Calculated properties

formula; case; theory; remark; cation–anion polar displacement along the film normal in cation plane 1 [Å]; cation–anion polar displacement along the film normal in cation plane 2 [Å]; cation–anion polar displacement along the film normal in cation plane 3 [Å]; cation–anion polar displacement along the film normal in cation plane 4 [Å]; cation–anion polar displacement along the film normal in cation plane 5 [Å]; cation–anion polar displacement along the film normal in cation plane 6 [Å]
LaNiO3(001)/wz-GaN(0001)/LaNiO3(001) heterostructure in short circuit with LaO electrode termination at both interfaces; 8 cation planes thick, cubic perovskite LaNiO3 strained to fit the film, single domain, planes counted from the interface that the polarization points away from; r2SCAN+rVV10; "not checked against measurements; an electrode reconstructed; an interface reacted"; 0.95; 0.62; 0.62; 0.63; 0.63; 0.62
wurtzite Zn0.67Mg0.33O(0001) capacitor with short-circuited Pd(111) electrodes; thickness 8 cation layers, zigzag-chain ordering of the minority cation, fcc-Pd strained to the film's in-plane lattice, single domain, abrupt interfaces, P pointing from the first layer to the last; r2SCAN+rVV10; not checked against measurements; 0.56; 0.61; 0.61; 0.61; 0.61; 0.61
a shorted capacitor of wurtzite Zn0.67Mg0.33O (0001) between Re(0001) electrodes; 8 cation planes thick, ordered alloy with zigzag chains of the rarer cation, hcp Re strained to fit the film, single domain, planes counted from the interface that the polarization points away from; r2SCAN+rVV10; "not checked against measurements; an interface reacted"; 0.98; 0.63; 0.62; 0.62; 0.62; 0.62
short-circuited thin-film capacitor of (001)-oriented P4mm PbTiO3 contacted by the SrO planes of two SrRuO3(001) electrodes; TiO2-terminated film of 17 cation planes between cubic perovskite SrRuO3 electrodes strained to fit it, abrupt single-domain, a full Nb layer substituting the film's top terminal cations, P pointing toward the bottom electrode, counting from the top interface; r2SCAN+rVV10; not checked against measurements; 0.15; 0.45; 0.30; 0.42; 0.31; 0.42